At the MACE-MPA-0 (machine-learned potential) level, AlScLa₂O₆ (space group No. 123) shows a lowest q = 0 optical phonon frequency ν_opt (minus sign if imaginary) of -94.83 cm^-1.
According to r2SCAN, TiHf₄C₅ (space group No. 71) (ε_biax = -1.6% in the (100) plane) has a mean density of states in a window of roughly ±0.2 eV centred on EF of 0.122 states/eV per atom, an E_strained − E_unstrained of 11.73 meV atom⁻¹ and a mean in-plane stress σ∥ (positive = tensile) of -9.892 GPa.